DFT results

According to r2SCAN and HSE06, Ca5AgO6 in C2/m has an ε(0) of 15.

According to r2SCAN and r2SCAN+rVV10, ordered GeTe₀.₈₇₅Se₀.₁₂₅ in R3m, No. 160 has an ε(0) of 80.

At the r²SCAN level, Ag2MgSiS4 in I-42m shows an ε(0) of 8.

According to r²SCAN, CaH4C4O6 in C2221 has an ε(0) of 6.

In experiments on WSe2 (P63/mmc), the static permittivity is 9 (along c). At the r2SCAN and r2SCAN+rVV10 level, WSe2 in P63mc shows an ε(0) of 12.

According to r²SCAN, CuCdAlS₃ in Cm, No. 8 has an ε(0) of 9.

According to r2SCAN+U+rVV10 and HSE06, CoMn2O6 in C2/m has an ε(0) of 13.

At the r²SCAN level, ordered Mg₂Sn₀.₅Ge₀.₅ in R3̄m, No. 166 shows an ε(0) of 21.

At the r²SCAN level, CuGa₅S₈ in C2, No. 5 shows an ε(0) of 9.

According to r2SCAN and r2SCAN+rVV10, AuPS₄ in P1̄, No. 2 has an ε(0) of 7.

According to r2SCAN and HSE06, rubidium ozonide in P2₁/c, No. 14 has an ε(0) of 5.

According to r2SCAN+U and HSE06, Y₂ZnMnO₆ in P2₁/c, No. 14 has an ε(0) of 19.

According to r2SCAN+U and HSE06, CuNi₉O₁₀ in P1̄, No. 2 has an ε(0) of 12.

According to r2SCAN+U and HSE06, LaNiB3O7 in Cmme has an ε(0) of 12.

According to r2SCAN and HSE06, CaCuSi4O10 in P4/ncc has an ε(0) of 6.

According to r2SCAN and r2SCAN+rVV10, ZrSnTe₄ in Cmc2₁, No. 36 has an ε(0) of 16.

At the r2SCAN and r2SCAN+rVV10 level, BaMg₂Bi₂ in P3̄m1, No. 164 shows an ε(0) of 16.

At the r2SCAN and r2SCAN+rVV10 level, Ag₂ZnSiTe₄ in I4̄, No. 82 shows an ε(0) of 11.

Measurements on SiC (α, P63mc) find a static permittivity of 9.7 (298 K, DC). At the r²SCAN level, 51R-SiC in R3m shows an ε(0) of 10.

At the r2SCAN and r2SCAN+rVV10 level, ordered W₀.₅Mo₀.₅S₂ in P6̄m2, No. 187 shows an ε(0) of 11.

According to r2SCAN and r2SCAN+rVV10, SrAs in P6̄m2, No. 187 has an ε(0) of 12.

According to r2SCAN+U and HSE06, CrV(PO₄)₂F₂ in P1̄, No. 2 has an ε(0) of 16.

At the r²SCAN level, ordered Mg₀.₅Zn₀.₅SiP₂ in I4̄, No. 82 shows an ε(0) of 11.

Measurements on B4C (R-3m) find a static permittivity of 10 (rhombohedral). According to r²SCAN, rhombohedral B4C in R-3m has an ε(0) of 9.

According to r2SCAN and r2SCAN+rVV10, HgAsP in R3m has an ε(0) of 14.

At the r2SCAN+U+rVV10 and HSE06 level, vanadium(III) bromide in P1̄, No. 2 shows an ε(0) of 6.

At the r²SCAN level, delafossite silver indium oxide shows an ε(0) of 8.

At the r²SCAN level, Mg₃Ta₂O₈ in C2/c, No. 15 shows an ε(0) of 11.

At the r²SCAN level, calcium silicon nitride in Pbca, No. 61 shows an ε(0) of 15.

According to r2SCAN+U and HSE06, BiMn₂O₂(PO₄) in Pnma, No. 62 has an ε(0) of 16.

At the r2SCAN and r2SCAN+rVV10 level, Rb₂Se₂ in P6̄2m, No. 189 shows an ε(0) of 5.

At the r²SCAN level, Ca2GaGeN in P21/m shows an ε(0) of 22.